| Formula | System | Method | Remark | Result |
|---|---|---|---|---|
| a-SiO2/a-InGaZnO4 stack (model 2) | Ga vacancy with added H (charge -2; 1.1 Å into the amorphous InGaZnO4 from the interface; nearest its centre are O at 0.6 Å, H at 1.3 Å and In at 1.8 Å) in a stack | PBEsol on HSE06 geometries | atoms' shifts narrowly missed their lab check; one small model of the interface; includes a wider rearrangement of the stack; atoms move off their sites | initial-state O 1s binding-energy shift caused by the defect (one atom 0.6 Å from the defect's centre) 0.25 eV; initial-state In 3d binding-energy shift caused by the defect (one atom 1.8 Å from the defect's centre) -1.26 eV; initial-state O 1s binding-energy shift caused by the defect (one atom 2.1 Å from the defect's centre) -1.50 eV; initial-state Zn 2p binding-energy shift caused by the defect (one atom 2.1 Å from the defect's centre) -0.64 eV; initial-state O 1s binding-energy shift caused by the defect (one atom 2.7 Å from the defect's centre) -0.43 eV; initial-state In 3d binding-energy shift caused by the defect (one atom 2.7 Å from the defect's centre) -0.61 eV |
| orthorhombic Hf0.5Zr0.5O2 slab between the (111) surfaces of two TiN electrodes, with a further 5.6 O atoms per square nanometre | Si on Zr's site (3.2 Å into the orthorhombic Hf0.5Zr0.5O2 from the electrode's outer plane that the polarization points away from; nearest its centre are Si at 0.0 Å, O at 1.6 Å and O at 1.6 Å) in a stack | PBEsol on r2SCAN geometries | atoms' shifts narrowly missed their lab check; one small model of the interface; the oxide has a head-to-head domain wall | initial-state O 1s binding-energy shift caused by the defect (one atom 1.6 Å from the defect's centre, the 3rd highest in value of 3 sorts there) 0.03 eV; initial-state O 1s binding-energy shift caused by the defect (one atom 1.6 Å from the defect's centre, the 2nd highest in value of 3 sorts there) 0.22 eV; initial-state O 1s binding-energy shift caused by the defect (one atom 1.6 Å from the defect's centre, the highest in value of 3 sorts there) 0.43 eV; initial-state O 1s binding-energy shift caused by the defect (one atom 1.7 Å from the defect's centre) 0.08 eV; initial-state Hf 4f binding-energy shift caused by the defect (one atom 3.0 Å from the defect's centre) -0.01 eV; initial-state O 1s binding-energy shift caused by the defect (one atom 3.1 Å from the defect's centre, the lower in value of 2 sorts there) -0.61 eV |
| La-doped HfO2/SiO2/Si(001) | O vacancy with added H (charge +1; at the SiO2/HfO2 interface nearest the channel's upper face; nearest its centre are H at 0.0 Å, Si at 1.5 Å and O at 2.5 Å) in a stack | PBEsol on HSE06 geometries | atoms' shifts narrowly missed their lab check; one small model of the interface; includes a wider rearrangement of the stack; atoms move off their sites | initial-state O 1s binding-energy shift caused by the defect (one atom 3.2 Å from the defect's centre) 0.09 eV; initial-state Hf 4f binding-energy shift caused by the defect (one atom 3.3 Å from the defect's centre, the lower in value of 2 sorts there) 0.45 eV; initial-state Hf 4f binding-energy shift caused by the defect (one atom 3.3 Å from the defect's centre, the higher in value of 2 sorts there) 0.54 eV; initial-state La 3d binding-energy shift caused by the defect (one atom 3.3 Å from the defect's centre) 0.04 eV; initial-state O 1s binding-energy shift caused by the defect (one atom 3.4 Å from the defect's centre, the lower in value of 2 sorts there) 0.05 eV; initial-state O 1s binding-energy shift caused by the defect (one atom 3.4 Å from the defect's centre, the higher in value of 2 sorts there) 0.22 eV |
| amorphous Al2O3 on amorphous InGa3Zn2O8 | O vacancy (charge +2; 6.5 Å into the amorphous InGa3Zn2O8 from the interface; nearest its centre are O at 1.5 Å, Ga at 2.0 Å and In at 2.4 Å) in a stack | PBEsol on HSE06 geometries | atoms' shifts narrowly missed their lab check; one small model of the interface; includes a wider rearrangement of the stack; atoms move off their sites | initial-state O 1s binding-energy shift caused by the defect (one atom 2.9 Å from the defect's centre, the higher in value of 2 sorts there) 1.15 eV; initial-state O 1s binding-energy shift caused by the defect (one atom 3.0 Å from the defect's centre) 0.39 eV; initial-state Ga 2p binding-energy shift caused by the defect (one atom 3.1 Å from the defect's centre) 0.40 eV; initial-state In 3d binding-energy shift caused by the defect (one atom 3.3 Å from the defect's centre) 0.30 eV; initial-state O 1s binding-energy shift caused by the defect (one atom 3.3 Å from the defect's centre) 0.94 eV; initial-state O 1s binding-energy shift caused by the defect (one atom 3.4 Å from the defect's centre, the lower in value of 2 sorts there) 0.40 eV |
| amorphous Al2O3 on amorphous InGaZnO4 | W on Ga's site with added H (charge +4; 6.7 Å into the amorphous InGaZnO4 from the interface; nearest its centre are O at 1.0 Å, H at 1.9 Å and W at 1.9 Å) in a stack | PBEsol on HSE06 geometries | atoms' shifts narrowly missed their lab check; one small model of the interface; includes a wider rearrangement of the stack | initial-state O 1s binding-energy shift caused by the defect (one atom 2.8 Å from the defect's centre) 1.40 eV; initial-state O 1s binding-energy shift caused by the defect (one atom 2.9 Å from the defect's centre) 0.37 eV; initial-state O 1s binding-energy shift caused by the defect (one atom 3.3 Å from the defect's centre) 0.67 eV; initial-state O 1s binding-energy shift caused by the defect (one atom 3.5 Å from the defect's centre) 0.91 eV; initial-state O 1s binding-energy shift caused by the defect (one atom 3.6 Å from the defect's centre) 0.25 eV; initial-state In 3d binding-energy shift caused by the defect (one atom 3.9 Å from the defect's centre) 0.63 eV |
| amorphous HfO2 film on amorphous InGaZn4O7 | Al on Zn's site with added H (charge +2; 3.6 Å into the amorphous InGaZn4O7 from the interface; nearest its centre are Al at 1.4 Å, H at 1.4 Å and O at 1.7 Å) in a stack | PBEsol on HSE06 geometries | atoms' shifts narrowly missed their lab check; one small model of the interface | initial-state O 1s binding-energy shift caused by the defect (one atom 1.7 Å from the defect's centre) 0.88 eV; initial-state O 1s binding-energy shift caused by the defect (one atom 1.9 Å from the defect's centre) 0.29 eV; initial-state O 1s binding-energy shift caused by the defect (one atom 2.0 Å from the defect's centre, the lower in value of 2 sorts there) 0.14 eV; initial-state O 1s binding-energy shift caused by the defect (one atom 2.0 Å from the defect's centre, the higher in value of 2 sorts there) 1.53 eV; initial-state In 3d binding-energy shift caused by the defect (one atom 2.5 Å from the defect's centre) 0.65 eV; initial-state O 1s binding-energy shift caused by the defect (one atom 2.6 Å from the defect's centre) 0.36 eV |
| HfO2 on Si(001) | O vacancy (charge +2; 2.7 Å into the amorphous HfO2 from the interface; nearest its centre are O at 1.0 Å, Hf at 2.2 Å and Hf at 2.3 Å) in a stack | PBEsol on HSE06 geometries | atoms' shifts narrowly missed their lab check; one small model of the interface; includes a wider rearrangement of the stack; atoms move off their sites | initial-state O 1s binding-energy shift caused by the defect (one atom 3.2 Å from the defect's centre) 0.35 eV; initial-state Hf 4f binding-energy shift caused by the defect (one atom 3.4 Å from the defect's centre) 0.49 eV; initial-state O 1s binding-energy shift caused by the defect (one atom 3.5 Å from the defect's centre) 0.03 eV; initial-state Si 2p binding-energy shift caused by the defect (one atom 3.5 Å from the defect's centre) 0.22 eV; initial-state O 1s binding-energy shift caused by the defect (one atom 3.7 Å from the defect's centre) 0.19 eV |
| amorphous HfO2 layer between (001)-oriented Ti3AlC electrodes | Al on Hf's site (2.9 Å into the amorphous HfO2 from the electrode's outer plane; nearest its centre are Al at 0.0 Å, O at 1.7 Å and O at 1.8 Å) in a stack | PBEsol on r2SCAN geometries | atoms' shifts narrowly missed their lab check; one small model of the interface; includes a wider rearrangement of the stack; the stack's own moments are left out | initial-state O 1s binding-energy shift caused by the defect (one atom 3.1 Å from the defect's centre) -0.47 eV; initial-state O 1s binding-energy shift caused by the defect (one atom 3.2 Å from the defect's centre) 0.12 eV; initial-state Al 2p binding-energy shift caused by the defect (one atom 3.2 Å from the defect's centre) 0.68 eV; initial-state Hf 4f binding-energy shift caused by the defect (one atom 3.3 Å from the defect's centre) 0.18 eV; initial-state Ti 2p binding-energy shift caused by the defect (one atom 3.4 Å from the defect's centre) -0.10 eV; initial-state O 1s binding-energy shift caused by the defect (mean over 2 atoms 3.4 Å from the defect's centre) 0.10 eV |
| amorphous HfO2 film on amorphous InGa3Zn2O8 | O vacancy with added N (charge +5; 0.3 Å into the amorphous HfO2 from the interface; nearest its centre are N at 0.0 Å, O at 1.2 Å and O at 1.3 Å) in a stack | PBEsol on HSE06 geometries | atoms' shifts narrowly missed their lab check; one small model of the interface; includes a wider rearrangement of the stack; atoms move off their sites | initial-state O 1s binding-energy shift caused by the defect (one atom 1.2 Å from the defect's centre) 4.02 eV; initial-state O 1s binding-energy shift caused by the defect (one atom 1.3 Å from the defect's centre) 3.35 eV; initial-state Hf 4f binding-energy shift caused by the defect (one atom 2.3 Å from the defect's centre) 0.56 eV; initial-state O 1s binding-energy shift caused by the defect (one atom 2.8 Å from the defect's centre, the 3rd highest in value of 3 sorts there) 0.12 eV; initial-state O 1s binding-energy shift caused by the defect (one atom 2.8 Å from the defect's centre, the 2nd highest in value of 3 sorts there) 0.55 eV; initial-state O 1s binding-energy shift caused by the defect (one atom 2.8 Å from the defect's centre, the highest in value of 3 sorts there) 0.88 eV |
| amorphous ZrO2 on amorphous Al2O3 | interstitial H (charge +1; 1.8 Å into the amorphous Al2O3 from the interface; nearest its centre are H at 0.0 Å, O at 1.0 Å and O at 1.6 Å) in a stack | PBEsol on HSE06 geometries | atoms' shifts narrowly missed their lab check; one small model of the interface | initial-state O 1s binding-energy shift caused by the defect (one atom 3.4 Å from the defect's centre) 0.17 eV; initial-state Al 2p binding-energy shift caused by the defect (one atom 3.5 Å from the defect's centre) 0.28 eV; initial-state O 1s binding-energy shift caused by the defect (one atom 3.6 Å from the defect's centre) 0.05 eV |
| amorphous HfO2 on amorphous InGaZnO4 | O vacancy (charge +2; 3.7 Å into the amorphous HfO2 from the interface; nearest its centre are O at 1.3 Å, Hf at 2.0 Å and O at 2.1 Å) in a stack | PBEsol on HSE06 geometries | atoms' shifts narrowly missed their lab check; one small model of the interface; includes a wider rearrangement of the stack | initial-state O 1s binding-energy shift caused by the defect (one atom 1.3 Å from the defect's centre) 0.60 eV; initial-state Hf 4f binding-energy shift caused by the defect (one atom 2.0 Å from the defect's centre) 0.66 eV; initial-state O 1s binding-energy shift caused by the defect (one atom 2.1 Å from the defect's centre) 0.34 eV; initial-state Hf 4f binding-energy shift caused by the defect (one atom 2.3 Å from the defect's centre) 0.16 eV; initial-state O 1s binding-energy shift caused by the defect (one atom 2.3 Å from the defect's centre) 0.25 eV; initial-state O 1s binding-energy shift caused by the defect (one atom 2.4 Å from the defect's centre, the lower in value of 2 sorts there) 0.13 eV |
| layer of (001)-oriented m-HfO2 with an amorphous SiO2 underlayer | interstitial H (charge +1; 3.3 Å into the amorphous SiO2 from the interface; nearest its centre are H at 0.0 Å, O at 1.0 Å and O at 2.2 Å) in a stack | PBEsol on HSE06 geometries | atoms' shifts narrowly missed their lab check; one small model of the interface | initial-state O 1s binding-energy shift caused by the defect (one atom 1.0 Å from the defect's centre) 3.53 eV; initial-state O 1s binding-energy shift caused by the defect (one atom 2.2 Å from the defect's centre) 1.17 eV; initial-state Si 2p binding-energy shift caused by the defect (one atom 2.2 Å from the defect's centre) 1.34 eV; initial-state Si 2p binding-energy shift caused by the defect (one atom 2.3 Å from the defect's centre) 1.35 eV; initial-state O 1s binding-energy shift caused by the defect (one atom 2.6 Å from the defect's centre) 0.94 eV; initial-state O 1s binding-energy shift caused by the defect (one atom 2.9 Å from the defect's centre) 0.93 eV |
| SiO2 on Si(001) | Si dangling bond (backed by three O) with Al in place of the Si (charge 0; 3.2 Å into the amorphous SiO2 from the interface; nearest its centre are Al at 0.0 Å, O at 1.7 Å and O at 1.7 Å) in a stack | PBEsol on HSE06 geometries | atoms' shifts narrowly missed their lab check; one small model of the interface | initial-state O 1s binding-energy shift caused by the defect (one atom 4.0 Å from the defect's centre, the lower in value of 2 sorts there) -0.04 eV; initial-state O 1s binding-energy shift caused by the defect (one atom 4.0 Å from the defect's centre, the higher in value of 2 sorts there) 0.02 eV |